Simulation summary

[r2SCAN meta-GGA] Zr3TaMo4C8 [P63/mmc], interstitial H: single-atom hydrogen binding energy in the host = -1.84 eV, lattice volume expansion due to a single hydrogen interstitial = 2.5 Å3, change in total cell magnetisation on addition of one hydrogen atom = 0.00 Bohr magnetons